First-principles data

- ZrAu₃ (Pmmn, orthorhombic), a < b setting: r2SCAN+SOC (remark: not checked against measurements) electron-phonon coupling constant λ 0.509, transport electron-phonon coupling constant λ_tr (along a) 0.494, transport electron-phonon coupling constant λ_tr (along b) 0.563, transport electron-phonon coupling constant λ_tr (along c) 0.568, logarithmic average phonon energy ω_log 8.69 meV